r2SCAN+rVV10 run on Co at the coincidence interface of Cu(111) with two sheets of graphene, one solute atom per 0.66 nm², matched at 12:13 surface cells, rotated by 16.1°, graphene strained by -1.5% and -1.5% (remark: not checked against measurements; an idealized interface, with no sites tried inside the graphene) finished: free-surface segregation energy in copper, solute on the Cu fracture surface, referenced to a bulk substitutional site (negative if bound) = 0.01 eV
DFT (r2SCAN) run on S-segregated Cu(001)/TiN(001) coincidence interface, area per solute 0.83 nm², supercell with 13:9 surface cells, rotation angle 33.7°, in-plane strains in TiN of 1.5% and 1.5% (remark: not checked against measurements; an idealized interface, with no sites tried inside the TiN) finished: free-surface segregation energy in copper, solute on the Cu fracture surface, referenced to a bulk substitutional site (negative if bound) = -3.52 eV
DFT (r2SCAN) run on interfacial Al in the Cu(111)/TaN(111) coincidence cell (rocksalt TaN terminated by Ta), area per solute 0.72 nm², supercell with 13:9 surface cells, rotation angle 13.9°, in-plane strains in TaN of -2.3% and -2.3% (remark: not checked against measurements; an idealized interface, with no sites tried inside the TaN; the partner has distorted; the conductor would break within itself first) finished: surface segregation energy E_seg^surf relative to substitution in bulk Cu, solute on the TaN fracture surface (negative if bound) = 0.29 eV
DFT (r2SCAN) run on Mg segregated to the coincidence interface between Cu(111) and Ru(0001), interfacial solute density of one atom per 0.72 nm², 13:12 surface cells in coincidence at 16.1°, ruthenium layer strained by -2.7% and -2.7% (remark: not checked against measurements; an idealized interface, with no sites tried inside the Ru; the conductor would break within itself first) finished: surface segregation energy of the solute at the Ru fracture surface relative to a substitutional site in bulk Cu (negative = favorable) = -0.59 eV
DFT (r2SCAN) run on Ti at the Σ13 (510)[001] symmetric tilt grain boundary in fcc Cu, solute coverage of one atom per 0.98 nm² (remark: not checked against measurements) finished: free-surface segregation energy, ΔE_seg^FS, relative to substitutional solute in bulk Cu, for the lowest-energy site on either fracture surface (negative = segregation favored) = -0.24 eV
DFT (r2SCAN) run on Co segregant at the coincidence interface between Cu(111) and β-Si₃N₄(0001), area per solute 0.50 nm², supercell with 9:1 surface cells, rotation angle 0°, in-plane strains in Si₃N₄ of -0.3% and -0.3% (remark: not checked against measurements; an idealized interface, with no sites tried inside the Si3N4; the conductor would break within itself first; the fracture surfaces are metastable; includes a transfer of charge that parted faces wouldn't have) finished: surface segregation energy E_seg^surf relative to substitution in bulk Cu, solute on the Si₃N₄ fracture surface (negative if bound) = -0.26 eV
DFT (r2SCAN) run on chromium at the coincidence-lattice interface of copper (111) with the aluminum-terminated (0001) face of α-phase Al₂O₃, area per solute 0.72 nm², supercell with 13:4 surface cells, rotation angle 13.9°, in-plane strains in Al₂O₃ of -4.2% and -4.2% (remark: not checked against measurements; an idealized interface, with no sites tried inside the Al2O3; the cell's two interfaces act on each other across the thin layer; the fracture surfaces are metastable) finished: free-surface segregation energy in copper, solute on the Cu fracture surface, referenced to a bulk substitutional site (negative if bound) = -0.23 eV
DFT (r2SCAN) run on Cl-segregated Cu(111)/wz-AlN(000-1) coincidence interface, N-terminated, area per solute 0.72 nm², supercell with 13:9 surface cells, rotation angle 13.9°, in-plane strains in AlN of -2.2% and -2.2% (remark: not checked against measurements; an idealized interface, with no sites tried inside the AlN; the fracture surfaces are metastable; the conductor would break within itself first) finished: free-surface segregation energy in copper, solute on the Cu fracture surface, referenced to a bulk substitutional site (negative if bound) = -4.16 eV